First-principles data

Calculations on Sc2IrSn [No. 123] with hybrid DFT (HSE06) (remark: doubtful: it includes the strain energy of another functional's geometry) yield an enthalpy of formation of -0.89 eV/atom.

With hybrid DFT (HSE06), we obtain for AlB2P2Sb [P3m1] (remark: doubtful: it includes the strain energy of another functional's geometry) an enthalpy of formation of -0.07 eV/atom.

With OFR2, we obtain for NiAuIn4 [No. 123] (remark: doubtful: it includes the strain energy of another functional's geometry) an enthalpy of formation of -0.24 eV/atom.

Calculations on BaLaPd2As2 [P-3m1] with DFT-LDA yield an enthalpy of formation of -1.13 eV/atom.

With hybrid DFT (HSE06), we obtain for Sc3Hf2AlRh6 [No. 71] an enthalpy of formation of -1.20 eV/atom.

Calculations on Be4Zn4S5Se3 [P3m1] with PET-MAD-S 1.6 (machine-learned potential) yield an enthalpy of formation of -1.00 eV/atom.

Calculations on K6OPo2 [No. 164] with r²SCAN+D3(BJ)-ATM yield an enthalpy of formation of -1.17 eV/atom.

Calculations on In4TeSe2S [No. 8] with PET-MAD-S 1.6+D3(BJ) (machine-learned potential) yield an enthalpy of formation of -0.62 eV/atom.

Calculations on CsZnGaF6 [No. 149] with DFT (r2SCAN) yield an enthalpy of formation of -2.88 eV/atom.

With LAK, we obtain for Ti4WIr3 [No. 139] (remark: doubtful: it includes the strain energy of another functional's geometry) an enthalpy of formation of -0.84 eV/atom.

With DFT-LDA, we obtain for LaZnSn2Si [No. 107] (remark: doubtful: it includes the strain energy of another functional's geometry) an enthalpy of formation of -0.29 eV/atom.

Calculations on NbNiAl2 [No. 59] with optB86b-vdW yield an enthalpy of formation of -0.37 eV/atom.

Calculations on SrHgO2 [No. 194] with vdW-DF2 yield an enthalpy of formation of -1.92 eV/atom.

With DFT (PBEsol), we obtain for Hf2Ir [No. 140] an enthalpy of formation of -0.67 eV/atom.

Calculations on beta-silver cadmium iodide [No. 121] with PET-OMat-S (machine-learned potential) yield an enthalpy of formation of -0.54 eV/atom.

Calculations on PbSiC [No. 164] with DFT (PBEsol) yield an enthalpy of formation of 0.81 eV/atom.

Calculations on Sc3LiIn3Si2 [P-62m] with r²SCAN+D3(BJ)-ATM+SOC yield an enthalpy of formation of -0.51 eV/atom.

Calculations on RbMgAsBr3Cl3 [No. 1] with PET-OMat-S (machine-learned potential) yield an enthalpy of formation of -1.40 eV/atom.

With r²SCAN+rVV10, we obtain for TaAu3 [No. 123] an enthalpy of formation of -0.08 eV/atom.

With vdW-DF3-opt2, we obtain for BSe [Fm-3m] (remark: doubtful: it includes the strain energy of another functional's geometry) an enthalpy of formation of 0.86 eV/atom.

Calculations on Ta2Zr2MoP5 [P-6m2] with hybrid DFT (HSE06) (remark: doubtful: it includes the strain energy of another functional's geometry) yield an enthalpy of formation of -1.06 eV/atom.

With DFT (r2SCAN), we obtain for Ir2AuZn4 [No. 65] an enthalpy of formation of -0.27 eV/atom.

With r²SCAN+D3(BJ)+SOC, we obtain for Na5CuSbAs [No. 160] an enthalpy of formation of -0.47 eV/atom.

Calculations on TlGa3Al2N6 [No. 156] with vdW-DF-cx (remark: doubtful: it includes the strain energy of another functional's geometry) yield an enthalpy of formation of -0.63 eV/atom.